DFT results

According to HISS, oxygen interstitial close to the amorphous SiO2/amorphous InGaZnO4 interface (site 5.7 Å into a-InGaZnO4 as measured from interface 1, bonding partners 1 In + 1 O + 1 Zn and 2 Ga + 1 In + 1 Zn in charge states +2 and -2, respectively) (remark: one site in one model; a metastable level in HSE06; the defect moves or rebonds away from this site; its depth differs with its charge; the same calculation in HSE06 missed its lab check) has a (+1/0) charge transition level above the a-InGaZnO4 VBM of 1.57 eV.